- a-SiO2 (4.1 OH/nm²), reaction O-H* + O-Nb(NtBu)(NEt2)2* → (O)2Nb(NtBu)(NEt2)* + HNEt2 (later ligand exchange; following O-H* + Nb(NtBu)(NEt2)3 → O-Nb(NtBu)(NEt2)2* + HNEt2; the grafted Nb is bonded to one O of the surface), slab area 1.45 nm² per cell: r2SCAN+rVV10 (remark: may be largely strain; one patch of a glass that a learned potential made) length of the newly formed Nb–O bond in the product 2.00 Å